the gas-phase formation of Zr(SiHCl2)F3 and HF from ZrF4 and SiH2Cl2 by silylation was studied in ωB97X-D3(BJ), where its H-F distance (new bond in the second product) equals 0.93 Å and its H-F Mayer bond order (new bond in the second product) equals 0.97.